First-principles data

1. reaction AlH(CH3)2* → AlH(CH3)* + CH3* on Al-terminated γ-TiAl(110) precovered with 10.2 CH3 per nm², A = 1.37 nm²: harmonic transition-state theory on RPBE//rev-vdW-DF2 (remark: the layer has a lower arrangement that the search missed; the surface itself rearranges; the layer rearranges into a higher form than its reference, and a lower one may exist; may include a further rebuilding of the surface; may be too fast, as any rise to the separated fragments isn't counted) log10 of the unblocked reaction probability per gas-surface encounter at 300 °C (no blocking by the layer) -40.2
2. a single Ag adatom on bare TiC(100): RPBE (remark: the same calculation in r2SCAN+rVV10 missed its lab check on metal adatoms) adatom binding energy relative to the free atom (negative = bound) -1.048 eV